First-principles data

With PBEsol+U, we obtain for chromium dibromide [P4<sub>2</sub>/mnm] a maximum atom-resolved spin moment of 3.745 Bohr magnetons. Calculations on a (110)-oriented surface of In<sub>2</sub>PBi [I-42d] (4.5 Å thick) with GW (G0W0 from r2SCAN) yield a calculated minimum direct band gap of 2.765 eV. With HSE06, we obtain for Mn substituting for Ru (next to 4 Al, 6 Ru and 4 Ta) in TaRu5Al4 [P4/mmm] (1 in 20) a substitution energy E<sub>sub</sub> of 2.99 eV. Calculations on In<sub>3</sub>GaSb<sub>2</sub>As<sub>2</sub> [Amm2] with optPBE-vdW yield an atomic volume of 33.6 Å³/atom. With r2SCAN, we obtain for Sc substituting for Yb in Yb3PbO [Pm-3m] (8.33% Sc) (remark: doubtful) an a-axis length of 4.755 Å, an average distance from the dopant site to its 2 nearest neighbors of 2.237 Å and a relative variation of the volume per atom of -2.082 %. Calculations on Se<sub>Sb</sub> (site 3 of 4) in InAl<sub>5</sub>As<sub>2</sub>Sb<sub>4</sub> [P3m1] (1 out of 12) with PBEsol yield a calculated E<sub>LUMO</sub> − E<sub>HOMO</sub> of 0.000 eV. With LDA+U, we obtain for a (10-10) thin film of ordered Ba<sub>0.5</sub>Sr<sub>0.5</sub> (thickness ≈ 11 Å, Eu substituted for the outermost Ba) a magnetic moment of 1.21 μ_B/atom. Calculations on Sc<sub>As</sub> in silver(I) arsenate [P-43n] (1 out of 4) with r2SCAN+SOC yield a substitution energy E<sub>sub</sub> of -2.44 eV.